Calculated properties

## Cl on the Ti site at the (131) twin boundary in C54 TiSi2, substituting on the most compressed Ti site, one solute atom per 0.73 nm², with a the shortest axis and c the longest
r²SCAN results
remark: not checked against measurements; the solute relaxes over 1 Å off that site
solute segregation energy, referenced to a substitutional site in bulk TiSi2 (negative values favour segregation): -0.12 eV